Computed values

Mo2Ru2CN (space group Pm) by DFT-PBEsol (remark: doubtful: it relaxed to a cell whose proportions differ from the given one's by over 8%) → density of states within about 0.4 eV of the Fermi level 0.615 states/eV per atom